In experiments on NaBF4 (Cmcm), the formation enthalpy is -1844.7 kJ/mol (298 K). At the DFT-r2SCAN level, NaBF4 (space group I-4) shows a heat of formation of -3.13 eV per atom.